PBEsol gives SnAu$_8$ in I4/mmm (using the Pt$_8$Sn cell parameters) a calculated band gap of 0.0 eV.

HSE06 predicts that BiFe$_2$SbO$_8$ in Immm (uniaxial ε_[100] = +2.4%, ε$_⊥$ = 0) (remark: doubtful: the k-points may have missed a band edge, or a crossing of bands) has a calculated band gap of 2.0 eV.

PBEsol predicts that AlPt$_2$Zr$_2$Sb in I-42d (remark: doubtful) has a static dielectric constant of 22.

r2SCAN predicts that AlB$_4$N$_5$ in Imm2 (under biaxial strain of -1% in the (001) plane) has a lattice constant a of 2.631 Å, a lattice constant b of 13.27 Å, a lattice constant c of 3.794 Å, a density of 3.518 g/cm³, a mean distance to the nearest neighbour of 1.586 Å and a shortest distance from B to its first shell of neighbours of 1.542 Å.

r2SCAN gives ordered Hf$_{0.5}$Ti$_{0.5}$B$_2$ in P6/mmm ((2,2) superlattice) a resistivity from phonons at 300 K (in the basal plane) of 5.874 μΩ cm, a resistivity from phonons at 300 K (along c) of 8.181 μΩ cm, an electron-phonon coupling constant λ of 0.137 and an electrons' mean free path at 300 K of 37.39 nm.

HSE06 gives InAl$_2$Co$_4$Ge in Pmmm (remark: doubtful) a highest zone-centre vibration of the computed cell of 310.9 cm⁻¹.

PBEsol gives Al3PAs2 in P3m1 a hole mass (harmonic mean over directions) of 0.274 m_e, a shear modulus (Hill average) of 41.30 GPa, a Young's modulus (Hill average) of 105.1 GPa, an elastic constant C11 of 140.0 GPa and an elastic constant C12 of 49.68 GPa.

PBEsol+SOC predicts that ZnCu$_2$V in P4/mmm has a calculated band gap of 0.0 eV.

PBE0 gives Zn5S3Se2 in Cm a calculated band gap of 3.4 eV.

PBEsol predicts that ordered Mg$_{0.75}$Zn$_{0.25}$Se in Amm2 (remark: without LO-TO splitting) has a highest zone-center phonon of 309 cm⁻¹.

vdW-DF gives NbReSe2Te2 in P3m1 a volume of 27 Å³ per atom.

r2SCAN gives Ca$_2$Si in Fm-3m (uniaxial ε_[001] = +4.5%, ε$_⊥$ = 0) an energy relative to the unstrained cell of 16.25 meV/atom and a uniaxial stress, positive in tension of 3.745 GPa.